1. the aqueous equilibrium [PbF3]⁻ + F⁻ ⇌ [PbF4]²⁻: ωB97M-V/C-PCM//B3LYP-D4 with no outer waters (remark: the same calculation in ωB97M-V/SMD missed its lab check) decadic logarithm of the complexation constant at 25 °C 2.5
2. the aqueous equilibrium [Al(H2O)6]³⁺ + C7H3NO4²⁻ ⇌ [Al(C7H3NO4)(H2O)3]⁺ + 3 H2O, ligand, in any protonation state: dipicolinate: PBE0-D3(BJ)/SMD//B3LYP-D4 with 12 explicit outer waters (remark: the same calculation in ωB97M-V/SMD missed its lab check; the method's mean absolute error on like measurements is 2.2 log units; a structure keeps a stray imaginary mode) decadic logarithm of the complexation constant at 25 °C 14.6
3. reaction [Ir(NH3)2(H2O)4]³⁺ + NH3 ⇌ [Ir(NH3)3(H2O)3]³⁺ + H2O in aqueous solution: PBE0-D3(BJ)/SMD//B3LYP-D4 with 12 explicit outer waters (remark: the same calculation in ωB97M-V/SMD missed its lab check; the method's mean absolute error on like measurements is 2.2 log units) decadic logarithm of the complexation constant at 25 °C 11.8
4. anation of [Ru(H2O)6]³⁺ by CHN4⁻ in aqueous medium to yield [Ru(CH2N4)(OH)(H2O)4]²⁺ and H2O, ligand, in any protonation state: tetrazolate: r2SCAN-D4/SMD//B3LYP-D4 with 12 explicit outer waters (remark: the same calculation in ωB97M-V/SMD missed its lab check; the method's mean absolute error on like measurements is 1.9 log units) decadic logarithm of the complexation constant at 25 °C 14.1